DFT results

Task: estimate the DFT (PBE) result for Al substituting for Si (site 2 of 4) in Ir2PtNiSi4 (Pm) (1 in 16).
Answer: substitution energy -0.05 eV